Computed values

TiSi (No. 62), calcium diffusion by exchange with a vacancy, on the Si site, paired with a V_Si, axes b < c < a, rich limits from the pure elements or spontaneous vacancy formation, competing phases ignored / RPBE on r2SCAN geometries (remark: the same calculation in r2SCAN missed its lab check; diffusion in real samples may be far faster) / Q with thermal equilibrium vacancies (Ti-rich limit) 2.19 eV / Q with thermal equilibrium vacancies (Si-rich limit) 3.67 eV
bare Ge(100) p(2×2) surface with tilted dimers, N atom (in C2H6N; bonded to 2 C, and to Ge of the surface) of the adsorbed product of the step Ti(NMe2)4 → Ti(NMe2)3* + NMe2*, surface coverage 0.78 nm⁻² / r2SCAN+rVV10 (remark: the product may have lower forms) / bonded N–C distance 1.45 Å / r(N_ads–Ge_surf) 1.88 Å / Δz above the uppermost heavy atom of the adsorbate-free surface 1.3 Å
(0001) face of beta-Si$_3$N$_4$ carrying 6.0 NH$_2$ sites and 6.0 NH sites per nm², band of the free N-H stretch of hydrogen-bonded NH2 bonded to Si (the lower in wavenumber of 2 such; one mode per cell) at the reacting site before the step N-H* + N-Hf(NH2)3* → (N)2Hf(NH2)2* + NH3 (earlier: HfCl4 binds at N-H and loses Cl as HCl, then NH3 replaces the grafted group's Cl with NH2, releasing HCl (three times)), A$_{cell}$ = 1.5 nm² / PBEsol (remark: not checked against measurements) / out-of-plane IR intensity per cell 0.0 km/mol
grain boundary diffusion of B along the Σ5 (210)[001] symmetric tilt grain boundary in fcc Cu / r2SCAN (remark: this method missed its lab check) / relative energy of substitutional B, referenced to the most stable B state there 0.29 eV / energy of interstitial B above the most favourable B configuration there 0.00 eV